crystal; symmetry; theory; remark; result
β-As2Te3; R-3m; r2SCAN+rVV10; -; "arsenic 4s occupation number per atom 1.9; mean energy of the filled arsenic 4s states measured from the valence band edge -10.80 eV; arsenic 4p occupation number per atom 3.0; mean energy of the filled arsenic 4p states measured from the valence band edge -4.24 eV; tellurium 5s occupation number per atom 1.9; mean energy of the filled tellurium 5s states measured from the valence band edge -11.18 eV"
Al3 Ru4 Sc2; P-3m1, no. 164; DFT (r2SCAN); -; ρλ product along the least favorable axis 23.5 ×10⁻¹⁶ Ω m²
Cu1 F1 S2; C2221, no. 20; hybrid DFT (HSE06); -; calculated bandgap energy 0.00 eV
Mo1 S1 Se9 V4; R3m, no. 160; r2SCAN+rVV10; -; "shortest Mo–S bond length 2.43 Å; shortest V–Se bond length 2.48 Å; shortest Mo–Se bond length 2.54 Å"
Ag2 Mg1 Se4 Sn1; I-42m, no. 121; r2SCAN+rVV10; -; "electron DOS effective mass 0.11 m0; effective density of states in the conduction band at room temperature 8.9e+17 cm⁻³; spacing of the two lowest CBs 2.06 eV; effective mass of a hole (m*h) 0.80 m0; valence-band density-of-states effective mass 1.7 m0; effective density of states at the valence band edge at room temperature 5.5e+19 cm⁻³"
Co1 Rh1 Sn1 Ti1; F-43m, no. 216; DFT (r2SCAN); -; "interband absorption edge 0.75 eV; solar energy absorption of an opaque layer 49 %; VLT (10 nm film) 15 %; avg. Im ε_inter for λ from 800 to 2500 nm 13"
Ni2 Rh1 Zn3; Cmmm, no. 65; DFT (r2SCAN); -; "nickel 3d occupation number per atom 9.1; DOS-weighted average of E − EF over occupied Ni 3d states -1.67 eV; rhodium 4d occupation number per atom 8.8; DOS-weighted average of E − EF over occupied Rh 4d states -2.41 eV; zinc 3d occupation number per atom 10; DOS-weighted average of E − EF over occupied Zn 3d states -7.25 eV"
Cd1 Cs1 Nd1 Te3; Cmcm, no. 63; r2SCAN+rVV10; 4f levels left out; calculated bandgap energy 1.76 eV
Fe2 Ni3 Pd4; C2/m, no. 12; DFT (r2SCAN); -; calculated bandgap energy 0.00 eV
LaMoN3; C2/c; DFT (r2SCAN); -; "shortest Mo–N bond length 1.77 Å; shortest La–N bond length 2.43 Å"
Cu1 In1 Ti3; C2/m, no. 12; DFT (r2SCAN); -; ρλ product along the least favorable axis 49.7 ×10⁻¹⁶ Ω m²
Cs2 I2 K2 S1; I4/mmm, no. 139; r2SCAN+rVV10; -; energy separation between the two highest valence bands 0.00 eV